First-principles data

* amorphous InGaZnO4, O atom (bonded to 1 In, 1 Ga and 2 Zn; 2.75 Å from the defect) at interstitial H (charge +1; as a hydroxyl; nearest metals Ga at 2.5 Å, Zn at 2.5 Å, Zn at 2.7 Å, Ga at 2.8 Å and Ga at 3.0 Å): r²SCAN (remark: not checked against measurements; a learned potential made the glass; includes a lasting rearrangement of the glass; without the cell's charged background, about 0.2 eV higher per unit of positive charge; with the core hole its sign may differ) initial-state O 1s core-level shift (CLS) from the mean O binding energy in the defect-free film 0.20 eV, change in the atom's initial-state O 1s binding energy on introducing the defect 0.47 eV